Computed values

Formula, Space group, System, Functional, Remark, Result
one Pt atom filling a single Ta vacancy 4.2 Å beneath the Si-terminated (10-12) facet of TaSi2, -, -, rev-vdW-DF2, -, height of Pt above the clean surface's top atoms -4.21 Å; displacement of Pt from the lattice site 0.11 Å; distance from Pt to the nearest Si 2.60 Å; Bader charge of Pt -1.02 e; largest displacement of a host atom 0.23 Å
CH3CH(CH3)OH(ad) on a Ru(0001) slab preloaded with 1.9 C5H4Et groups per nm², -, periodic surface cell of 1.59 square nanometres, r2SCAN+rVV10//rev-vdW-DF2, the same calculation in rev-vdW-DF2 missed its lab check on clean surfaces; the clean surface's cell may differ in width, change in adsorption energy from the clean surface (positive if weaker) 0.18 eV
reaction 3 IrCl(CO)3(g) + 13 SiH2I2(g) → Ir3Si5(s) + 13/2 SiI4(g) + 3/2 SiCl2(g) + 9 CO(g) + 13 H2(g), -, -, r2SCAN+rVV10//rev-vdW-DF2, "this method missed its lab check, putting depositions too far uphill", electronic reaction energy 0.39 eV; reaction free energy with each gas at 1 bar (200 °C) -7.40 eV; reaction free energy with each gas at 1 bar (300 °C) -8.83 eV; reaction free energy with each gas at 1 bar (400 °C) -10.27 eV
"H-terminated Ge(100)-(2×1), one H per surface dimer atom", -, "reaction Ge-H* + GeH4 → Ge-GeH3* + H2, 1.28 nm² periodic slab model", r2SCAN+rVV10, not checked against measurements; other bonds change too, reaction energy (from the separated reactants to the adsorbed products) -0.46 eV; reaction energy (from the separated reactants to the separated products) -0.43 eV; desorption energy of the gaseous product 0.03 eV
CH3CCH adsorbed on Al/Sc-terminated Al3Sc(111), -, -, detailed balance with unit sticking on rev-vdW-DF2, this method missed its lab check on binding energies, log10 of the desorption rate constant in s⁻¹ (200 °C) -5.9; log10 of the desorption rate constant in s⁻¹ (300 °C) -1.9; log10 of the desorption rate constant in s⁻¹ (400 °C) 0.8
hexagonal GaN, #186, "γ-line for a rigid shift of 1/3[-1-123] on the (11-22) plane, interplanar spacing 1.02 Å at the slip plane", r2SCAN, not checked against measurements, unstable stacking fault energy (also relaxed sideways) 3246 mJ/m²; fraction of the slip at the energy's maximum (also relaxed sideways) 0.73
first transition state in the aqueous cleavage of the Si-O bond of Si(CH3)3-OSi(OH)3 (a cluster model of a silylated oxide or low-k film) by HF, -, "3 further explicit waters, etchant at 1 mol/L, associative path; at this point: Si-F forms and 2 H transfers", B3LYP-D4/C-PCM, -, Si-O distance (bond to the leaving group) 1.827 Å; magnitude of the imaginary frequency 303 cm-1; Si-F distance (forming bond) 2.043 Å; angle between the forming bond and the bond to the leaving group 170 degrees
N occupying the oxygen site in a-InGaZnO4 cooled from the melt at 270 K/ps, -, "O site, d(O–Ga) = 1.90, 2.04 Å and d(O–In) = 2.12, 2.30 Å in the pristine structure", DD-PBE0, "a learned potential made the glass; not checked against measurements, and a related check on crystals missed; a single hole may be bound too weakly; one site in one model", effective correlation energy U -0.65 eV